Computed values

Bi3Sb (010) (No. 8), 4.5 Å film by DFT (PBE) → D(E) averaged from about 0.2 eV below to about 0.2 eV above EF 0.323 states/eV per atom